Calculations on the (102) surface of Sb3AsS4Br4 (P1) with r2SCAN+rVV10 yield an E_surf of 0.25 J/m^2.